DFT results

| Crystal | Case | Theory | Remark | Reaction energy E<sub>rxn</sub>, non-interacting separate adsorbates [eV] |
|---|---|---|---|---|
| surface reaction OBO_ads → BO_ads + O_ads on single-crystal Ir(211) | - | r²SCAN+rVV10//rev-vdW-DF2 | not checked against measurements | 0.17 |
| reaction Si(CH3)3(OC(CF3)(CHC(CF3)(O)))* → hfac* + Si(CH3)3* on Cu(111) | hfac: hexafluoroacetylacetonate | rev-vdW-DF2 | not checked against measurements | 0.46 |